Computed values

Q: What does r2SCAN+rVV10 with HSE06 band edges give for P63/mmc BN(0001) on Pnma GeSe(001), fit 2?
A: The valence offset (film less substrate) is -2.10 eV and the conduction offset (film less substrate) is 2.09 eV.